DFT results

Q: What does optB88-vdW//rev-vdW-DF2 give for the reaction Ru(Me-amd)2(CO)2* + O* → Ru(Me-amd)2(CO)* + CO2* on Ru(10-15) (Me-amd: N,N'-dimethylacetamidinate) (remark: the same calculation in rev-vdW-DF2 missed its lab check; only an estimate, as no saddle converged)?
A: The activation barrier from the separately adsorbed reactants is 1.99 eV.